DFT results

| Compound | Symmetry | Case | Functional | Remark | Result |
|---|---|---|---|---|---|
| YLa₄Ca | P4/mmm, #123 | (110) face, thickness t = 10.4 Å | r2SCAN+SOC | doubtful: it includes the strain energy of another functional's geometry | surface energy 0.76 J/m2 |
| Pt₆Rh₂Ru | C2/m, #12 | - | GGA-PBEsol | - | density of states within about 0.2 eV of the Fermi level 1.585 states/eV per atom |
| Al₂AgMgSr | Imm2, #44 | neutral Al vacancy (5-fold site), 25 atoms per supercell, pure elements as reference | HSE | doubtful: it includes the strain energy of another functional's geometry | defect formation energy 1.03 eV |
| In₂Mg₂Ca₂Ba | R3̄m, #166 | Pb on the In site, substituted fraction x = 1/8 | HSE | - | density of states within about 0.4 eV of the Fermi level 0.338 states/eV per atom |